We ran r²SCAN on Lu4Zr3O12 [P-1] and found that its elastic stiffness constant C<sub>24</sub> is 2.9 GPa, its elastic stiffness constant C<sub>25</sub> is -9.6 GPa, its elastic stiffness constant C<sub>26</sub> is 8.6 GPa, its elastic stiffness constant C<sub>34</sub> is 23.2 GPa, its elastic stiffness constant C<sub>35</sub> is -2.5 GPa and its elastic stiffness constant C<sub>36</sub> is -12.3 GPa.

We ran r²SCAN+rVV10 on SrK<sub>4</sub>Cl<sub>6</sub> [R-3c, No. 167] and found that its CBM effective mass is 0.46 m₀.